First-principles data

We ran PBE on Zn6Al3GaO12 [Pm] and found that its average distance from Ga to its 5 nearest neighbors is 1.929 Å and its average distance from Al to its 5 nearest neighbors is 1.981 Å.
We ran PBE on Al2 Ga1 O12 Tl3 Zn3 [Cm, No. 8] and found that its average distance from Ga to its 5 nearest neighbors is 1.997 Å and its average distance from Al to its 5 nearest neighbors is 1.908 Å.
We ran PBE on Zn6AlGa3O12 [Pm] and found that its average distance from Ga to its 5 nearest neighbors is 1.989 Å and its average distance from Al to its 5 nearest neighbors is 2.040 Å.
We ran PBE on Al1 Ga1 O6 Zn3 [Pm, No. 6] and found that its average distance from Ga to its 5 nearest neighbors is 2.016 Å and its average distance from Al to its 5 nearest neighbors is 1.948 Å.
When Ga2 O7 P1 Sc1 [Cm, No. 8] is calculated with LDA, the average distance from Ga to its 5 nearest neighbors is 1.938 Å and the average distance from Sc to its 5 nearest neighbors is 2.032 Å.